Compound  Symmetry  System  Theory  Remark  A_iso(⁵¹V) [MHz]  ⁵¹V anisotropic hyperfine coupling constant b (A∥ = A_iso + 2b) [MHz]
β-trisilicon tetranitride  P6_3/m  vanadium replacing silicon, charge -1, spin 1, about Cs symmetry, nucleus: V with 4 N at 1.88 to 1.94 Å, part of the defect and with the most spin  r2SCAN on HSE06 geometries  transition-metal guests' couplings missed their lab check; the orbital term is left out, and may be large  -56.8  -16.8
4H-carborundum  P6_3mc  complex formed by antisite carbon on the silicon sublattice and vanadium replacing silicon, 4H polytype, charge 0, spin 1/2, on the quasi-cubic site of Si and the quasi-cubic site of Si, about C1 symmetry, nucleus: V with 4 C at 1.96 to 1.99 Å, part of the defect and with the most spin  r2SCAN on HSE06 geometries  transition-metal guests' couplings missed their lab check; the orbital term is left out, and may be large  -3.00  74.6
zinc-blende SiGe  -  vanadium interstitial, an ordered alloy, charge 0, spin 1/2, about C3v symmetry, nucleus: V with 4 Si at 2.42 to 2.53 Å and 6 Ge at 2.78 to 2.85 Å, part of the defect and with the most spin  r2SCAN on HSE06 geometries  transition-metal guests' couplings missed their lab check; the ground state is unsure; the orbital term is left out, and may be large  -23.2  23.6